Simulation summary

At the rVV10 level, the tetragonal Ag2Mg3Rh(101) surface (P4/mmm, #123) (9.1 Å film) (remark: doubtful: it includes the strain energy of another functional's geometry) shows a surface energy γ of 1.3 J/m². According to DFT-r2SCAN, the orthorhombic ordered W0.5Mo0.5Ge2(010) surface (Cmmm, #65) (4.1 Å film) has a surface energy γ of 1.6 J/m². At the DFT-r2SCAN level, the rhombohedral ordered Hg0.2Zn0.8S0.6Te0.4(11-20) surface (R3m, #160) (4.1 Å film) shows a surface energy γ of 0.2 J/m². At the PET-MAD-S 1.6 (machine-learned potential) level, the (100) surface of Pt4ZnAl3 (I4/mmm) (6.0 Å film) shows a surface energy γ of 1.6 J/m². At the DFT-HSE06 level, the monoclinic Ir2Sn3(110) surface (C2/c, #15) (10.3 Å film) (remark: doubtful: it includes the strain energy of another functional's geometry) shows a surface energy γ of 1.3 J/m². According to DFT (LDA), the orthorhombic Al5Co4Ir(100) surface (Cmmm, #65) (8.1 Å film) (remark: doubtful: it includes the strain energy of another functional's geometry) has a surface energy γ of 2.6 J/m². According to MEAM (force field), the tetragonal Co4Pt3(001) surface (I4/mmm, #139) (12.5 Å film) has a surface energy γ of 2.2 J/m². At the r2SCAN+rVV10 level, the (11-20) surface of Sr3Ni3Ga4 (R3m) (20.5 Å film) (remark: doubtful: it includes the strain energy of another functional's geometry) shows a surface energy γ of 1.2 J/m². According to DFT-PBEsol, the (100) surface of Sr2NbO4 (I4/mmm) (8.0 Å film) has a surface energy γ of 1.0 J/m². At the DFT-PBEsol level, the (001) surface of Ca2Pd6Ga (C2/m) (11.7 Å film) shows a surface energy γ of 1.1 J/m². At the vdW-DF-cx level, the orthorhombic Ca3Zn(010) surface (Pnma, #62) (9.9 Å film) (remark: doubtful: it includes the strain energy of another functional's geometry) shows a surface energy γ of 0.9 J/m². At the SCAN+rVV10 level, the monoclinic ClH2LuO2(010) surface (P21/m, #11) (5.2 Å film) (remark: doubtful: it includes the strain energy of another functional's geometry) shows a surface energy γ of 0.8 J/m². According to DFT-r2SCAN, the tetragonal Ag2Al2La(100) surface (P4/nmm, #129) (6.6 Å film) has a surface energy γ of 1.2 J/m². According to DFT (LDA), the cubic Mo3V(110) surface (Fm-3m, #225) (4.4 Å film) (remark: doubtful: it includes the strain energy of another functional's geometry) has a surface energy γ of 3.3 J/m². At the BEEF-vdW level, the (100) surface of KNaMoO2F4 (P4/nmm) (12.0 Å film) (remark: doubtful: it includes the strain energy of another functional's geometry) shows a surface energy γ of 0.2 J/m². At the N12 level, the ζ-C3V4(11-20) surface (4.3 Å film) (remark: doubtful: it includes the strain energy of another functional's geometry) shows a surface energy γ of 3.4 J/m².